First-principles data

[RPBE] fluorite-type CoSi₂, migration of the P_Si–V_Si pair, path: the lowest for long-range travel (remark: not checked against measurements): diffusion energy barrier = 1.91 eV, migration volume ΔV_m = ∂E_m/∂P = 3.4 Å3, strain derivative of the migration barrier for biaxial strain in the (001) plane (tensile positive), minimum over orientations = -183 meV/%, strain derivative of the migration barrier for biaxial strain in the (001) plane (tensile positive), maximum over orientations = 51 meV/%, lower limit over orientations of the slope of hopping barrier versus tensile strain, uniaxial loading along [100] = -56 meV/%, max. dE_m/dε over orientations (uniaxial stress ∥ [100], tensile ε > 0) = 88 meV/%
[r2SCAN-D4//ωB97X-D3(BJ)] gas-phase dissociative ionization e⁻ + HfCl3(OtBu) → HfCl2(OtBu) + Cl⁺ + 2 e⁻ (remark: not checked against measurements): thermochemical threshold at 0 K = 18.34 eV
[harmonic transition-state theory on r2SCAN+rVV10//rev-vdW-DF2] elementary step SiH₂CH₃* + * → CH₃* + SiH₂* on W(110) (remark: the same calculation in rev-vdW-DF2 missed its lab check on barriers): log10 k_fwd (s⁻¹) at 200 °C = 0.9, log10 k_fwd (s⁻¹) at 300 °C = 3.0, log10 k_fwd (s⁻¹) at 400 °C = 4.5, log10 of the reverse rate coefficient in s⁻¹ per surface site at 300 °C, for unit coverages of the reacting species = 1.5
[rev-vdW-DF2] cyclic CH₂CH₂CH₂CHCH adsorbed on the Mo(111) surface: shortest interfacial C–Mo bond, adsorbate C to surface Mo = 2.28 angstrom, shortest interfacial H–Mo bond, adsorbate H to surface Mo = 2.09 angstrom, C–H bond length in the adsorbate = 1.14 angstrom, longest carbon-carbon bond length in the adsorbate = 1.54 angstrom
[HSE06 + Boltzmann transport with a constant mean free path] PtPb (P63/mmc), r2SCAN structure (remark: the same calculation in r2SCAN missed its lab check; the mean Hall coefficient's sign depends on the scattering that is assumed): ordinary R_H at 295 K (H ∥ a, low-field limit, negative if electron-like) = 0.040 ×10⁻¹⁰ m³/C, low-field ordinary R_H (295 K, H ∥ c) = -0.659 ×10⁻¹⁰ m³/C, ordinary Hall effect (OHE) coefficient averaged over orientations at 295 K (weak field, negative for electrons) = -0.193 ×10⁻¹⁰ m³/C
[r²SCAN] amorphous indium gallium zinc oxide with an atomic ratio of In:Ga:Zn = 1:1:4, O atom (bonded to 1 Ga and 3 Zn; 2.49 Å from the defect) at an O vacancy holding two H (charge +2; as one H on metal and a hydroxyl; the missing O was bonded to 4 Zn; nearest metals Zn at 2.0 Å, Zn at 2.3 Å, Zn at 2.3 Å, Zn at 2.3 Å and Zn at 3.5 Å) (remark: not checked against measurements; a learned potential made the glass; without the cell's charged background, about 0.2 eV higher per unit of positive charge; with the core hole its sign may differ): O 1s binding energy shift without final-state effects, relative to the O average in the defect-free film = -0.15 eV, initial-state chemical shift of the O 1s XPS binding energy from the same atom's defect-free value = -0.22 eV
[r²SCAN] ZnSe, substitutional Co impurity at the Zn site: r_min(Co–Se), charge state q = 0 = 2.43 angstrom, displacement of Co from the lattice site in charge state 0 = 0.03 angstrom, r_min(Co–Se), charge state q = -1 = 2.39 angstrom, displacement of Co from the lattice site in charge state -1 = 0.12 angstrom
[LAK on r2SCAN geometries] amorphous indium gallium zinc oxide with an atomic ratio of In:Ga:Zn = 5:1:3, In atom (bonded to 5 O; 3.95 Å from the defect) at an O vacancy holding one H (charge +1; as H on metal; the missing O was bonded to 3 In and 1 Zn; nearest metals Zn at 1.6 Å, In at 2.1 Å, In at 2.6 Å, Zn at 3.0 Å and In at 3.0 Å) (remark: such values missed their lab check, which had only other elements; a learned potential made the glass): C_Q (e²qQ/h) of ¹¹⁵In = 216 MHz
[HSE06 (partly with r2SCAN force constants) + T-matrix and Boltzmann transport] c-BAs, F in an interstitial position, charge state -1, free-carrier scattering neglected (remark: the same calculation in r2SCAN missed its lab check on dopants that give free carriers): κ_L at 300 K with 1 × 10¹⁷ defects/cm³ = 1610 W m-1 K-1, lattice thermal conductivity at 300 K for a defect concentration of 1 × 10¹⁸ cm⁻³ = 1500 W m-1 K-1, κ_lat(300 K) at a defect concentration of 1×10¹⁹ cm⁻³ = 957 W m-1 K-1, phonon thermal conductivity at 300 K and a defect density of 1 × 10²⁰ cm⁻³ = 308 W m-1 K-1, phonon thermal conductivity at 300 K and a defect density of 1 × 10²¹ cm⁻³ = 99.1 W m-1 K-1
[r²SCAN] low-density amorphous structure of InGaZnO₄ at 4.75 grams per cubic centimetre, Zn atom (bonded to 3 O; 3.64 Å from the defect) at an O vacancy (charge 0; the missing O was bonded to 1 In and 1 Ga; nearest metals In at 1.6 Å, Ga at 1.6 Å, In at 3.2 Å, Zn at 3.6 Å and Ga at 3.8 Å) (remark: such values missed their lab check; a learned potential made the glass): ⁶⁷Zn C_Q = 51.0 MHz, EFG tensor asymmetry = 0.49
[r²SCAN] P21/c monoclinic phase of ZrO₂ with Si dopants occupying 6.25% of cation sites, in-plane cell vectors of the polar phase's (001) plane scaled by +2% biaxial strain, own orientation of lowest energy, one special quasi-random Zr₃₀Si₂O₆₄ cell (remark: not checked against measurements): shortest pseudocubic lattice parameter = 5.138 angstrom, median of the three pseudocubic lattice parameters = 5.161 angstrom, largest pseudocubic lattice parameter = 5.435 angstrom
[r2SCAN+rVV10] Cl-covered Ge(110), neutral B atom on Ge's site, 1.36 nm² cell (remark: includes the strain of a crowded layer): average distance from the boron atom in the uppermost atomic layer to the host atoms bonded to it = 2.10 angstrom, d_mean of the B–host bonds, B in the 2nd atomic layer = 2.11 angstrom, ⟨d(B–host)⟩ for B in atomic layer 3 = 2.13 angstrom, mean length of the B atom's bonds to the host (in the fourth atomic layer) = 2.14 Å, d_avg of the B–host bonds with B in atomic layer 6 = 2.15 angstrom, mean length of the B atom's bonds to the host (in the top atomic layer, without that site's Cl) = 2.04 Å
[HISS] missing oxygen atom in amorphous In-Ga-Zn oxide with In, Ga and Zn in the atomic ratio 1:3:6 (remark: a learned potential made the glass; leaves out levels buried in the valence band; some of its traps are shallow in r2SCAN, and may ionise in a larger cell): σ of the occupied KS defect level over sites, charge 0 = 0.53 eV
[r2SCAN+rVV10] trisilylamine adsorbed on Si(111), with one CH3 on each top Si atom, adsorbed as the whole molecule, 0.87 per square nanometre: smallest interatomic distance between non-bonded adsorbate H and surface H atoms = 2.43 angstrom
[HSE] one Cl atom replacing one O atom in amorphous In-Zn oxide (In:Zn atomic ratio 1:5), O site, d(O–Zn) = 1.98, 2.01 Å and d(O–In) = 2.16, 2.23 Å in the pristine structure (remark: a learned potential made the glass; not checked against measurements; one site in one model): ΔE for filling V_O with ½Cl₂ (q = 0 → +1, E_F = E_CBM, negative if favorable) = -2.34 eV, ΔE for filling V_O with ½Cl₂ (q = +2 → +1, E_F = E_CBM, negative if favorable) = -2.44 eV
[HSE] an O vacancy near the interface of HfO2/SiO2 on Si(001), 1.6 Å into the amorphous HfO2 from interface 2, the first interface of SiO2 with HfO2, at a site bonded to 3 Hf, Fermi level at the VBM of Si, against O2 molecules (remark: one site in one model; the defect moves or rebonds away from this site; not checked against measurements): formation energy (q = 0) = 5.43 eV